{"formula": "ZrGeO4", "sg": "I41/amd", "case": "(110) surface, 7.1 Å film", "xc": "HSE", "γ_surf [J/m²]": 1.1}
{"formula": "ordered In₀.₄Ga₀.₆P₀.₈As₀.₂", "sg": "#8", "xc": "GGA-PBEsol", "formation energy from the elements [eV/atom]": -0.3}